First-principles data

When Zr6AlS2 (Pnnm, no. 58) is calculated with DFT-r2SCAN, the electric field gradient V_zz at Al is 1.70 ×10²¹ V/m², the η of the EFG at Al is 0.84, the magnitude of the Al quadrupole coupling constant is 6.03 MHz and the maximum aluminum nuclear quadrupole resonance (NQR) frequency is 1.64 MHz.

When NiInZrSe3 (Cmcm) is calculated with DFT-r2SCAN, the electric field gradient V_zz at Ni is -9.44 ×10²¹ V/m², the η of the EFG at Ni is 0.05, the magnitude of the Ni quadrupole coupling constant is 37.0 MHz, the maximum nickel nuclear quadrupole resonance (NQR) frequency is 18.5 MHz, the electric field gradient V_zz at In is -0.74 ×10²¹ V/m² and the η of the EFG at In is 0.99.

We ran DFT-r2SCAN on SrLa3Pd8 (R3m, no. 160) and found that its electric field gradient V_zz at Sr is -0.15 ×10²¹ V/m², its η of the EFG at Sr is 0.00, its magnitude of the Sr quadrupole coupling constant is 1.09 MHz and its maximum strontium nuclear quadrupole resonance (NQR) frequency is 0.181 MHz.

When Li2ZnSn2 (I41/amd) is calculated with DFT-r2SCAN, the electric field gradient V_zz at Li is 0.02 ×10²¹ V/m², the electric field gradient V_zz at Zn is 0.87 ×10²¹ V/m², the η of the EFG at Zn is 0.00, the magnitude of the Zn quadrupole coupling constant is 2.56 MHz, the maximum zinc nuclear quadrupole resonance (NQR) frequency is 0.768 MHz and the electric field gradient V_zz at Sn is 13.7 ×10²¹ V/m².